Simulation summary

We ran HSE06 ΔSCF on r2SCAN geometries on N on Si's site next to Se on Si's site in diamond cubic Si [Fd-3m] (charge +1, atom: N with 3 Si at 1.83 to 1.84 Å, part of the defect) (remark: such values missed their lab check; one k-point can split like atoms by about 0.3 eV) and found that its N 1s binding energy minus that of nitrogen substituting for silicon in charge state -1 is 0.79 eV. We ran HSE06 ΔSCF on r2SCAN+rVV10 geometries on an N atom (bonded to 2 C and Si, and to Al of the surface) of intact adsorbed SiH3(NEt2) on a-Al₂O₃ with OH coverage of 7.2 nm⁻² (coverage 0.90 × 10¹⁴ cm⁻²) (remark: not checked against measurements; one small patch, and a learned potential made the glass; the surface is metastable, as it has a lower form) and found that its core-level N 1s binding-energy shift (relative to N bonded to 2 C and Si in gaseous SiH3(NEt2)) is 0.92 eV. We ran PBEsol ΔSCF on r2SCAN+rVV10 geometries on an N atom (in C12H34HfN4; bonded to 2 C and Hf; one of 2 alike) of reacted Hf(NEtMe)4 (turned into C12H34HfN4 (with H2 from the slab, on O)) on OH-terminated α-cristobalite SiO₂(101) bearing 4.9 single Si–OH groups per square nanometer (coverage 0.61 × 10¹⁴ cm⁻²) (remark: not checked against measurements; other products may be lower) and found that its ΔBE(N 1s) relative to N bonded to 2 C and 1 Hf in Hf(NEtMe)4(g) is 1.00 eV. When an N atom (in C2H11AlHfN3; bonded to 2 H, Al and Hf) of the adsorbed product of the step Hf-N-H* + AlMe3 → Hf-N-AlMe2* + CH4 (earlier: HfCl4 binds at N-H and loses Cl as HCl, then NH3 replaces the grafted group's Cl with NH2, releasing HCl (three times)) on β-Si₃N₄(0001) slab terminated by 6.0 NH₂ and 6.0 NH per square nanometer of surface (coverage 0.67 × 10¹⁴ cm⁻²) is calculated with r2SCAN ΔSCF on r2SCAN+rVV10 geometries (remark: not checked against measurements; the product may have lower forms), the N 1s XPS peak shift in binding energy, referenced to N with 3 bonded H neighbours in NH₃ vapour is -3.66 eV, the initial-state contribution to the nitrogen 1s chemical shift from nitrogen with 3 bonded hydrogen neighbours in NH₃ vapour is -1.23 eV and the final-state contribution to the N 1s core-level shift relative to N bonded to 3 H in gas-phase NH₃ is -2.43 eV. When Mg on Ga's site next to interstitial F in wurtzite GaN [P63mc] (charge -2, atom: N with 3 Ga at 1.87 to 1.94 Å and 1 Mg at 2.11 Å, 2.1 Å from the defect) is calculated with r2SCAN ΔSCF (remark: such values missed their lab check), the N 1s XPS chemical shift relative to the defect-free host is -1.80 eV, the initial-state N 1s binding-energy shift with respect to the pristine crystal is -1.96 eV and the final-state term of the N 1s CLS (referenced to the defect-free bulk) is 0.16 eV. We ran PBEsol ΔSCF on r2SCAN+rVV10 geometries on an N atom (in C6H6N; bonded to H and C, and to 3 Mg of the surface; donating 2 H bonds to O) of the adsorbed product of the step OH* + aniline → NHPh* + H2O on hydroxylated MgO(111) substrate with 13.1 × 10¹⁴ bridging OH groups/cm² (coverage 1.09 × 10¹⁴ cm⁻²) (remark: not checked against measurements; the product may have lower forms) and found that its ΔBE(N 1s) vs. N bonded to 2 H and C in C6H5NH2(g) is -5.13 eV. We ran r2SCAN ΔSCF on HSE06 geometries on an N atom (bonded to 1 H at 1.02 Å and 3 Si at 1.79 to 1.91 Å; 3.4 Å from the defect's centre; 3.2 Å into the amorphous Si3N4 from the interface at the metal face (0001) of Al0.25Ga0.75N) at an N vacancy (charge 0; spin moment 1 μB; 3.4 Å into the amorphous Si3N4 from the interface at the metal face (0001) of Al0.25Ga0.75N) in a stack of Al₀.₂₅Ga₀.₇₅N capped with Si₃N₄ on its polar surfaces (remark: atoms' shifts narrowly missed their lab check; one small model of the interface; the mean of any spin-split line) and found that its N 1s core-level shift (CLS) referenced to the same atom in the defect-free cell is 2.14 eV. We ran r2SCAN ΔSCF on r2SCAN+rVV10 geometries on an N atom (bonded to 2 C and Si, and to Zn of the surface) of intact adsorbed SiH3(NMe2) on bare amorphous InGaZnO4 (coverage 0.86 per nm²) (remark: not checked against measurements; one small patch, and a learned potential made the glass; at best metastable, as a reacted form is lower) and found that its core-level N 1s binding-energy shift (relative to N bonded to 2 C and Si in gaseous SiH3(NMe2)) is 0.17 eV, its initial-state part of the N 1s shift (relative to N bonded to 2 C and Si in gaseous SiH3(NMe2)) is 1.92 eV and its final-state (screening) part of the N 1s shift (relative to N bonded to 2 C and Si in gaseous SiH3(NMe2)) is -1.75 eV.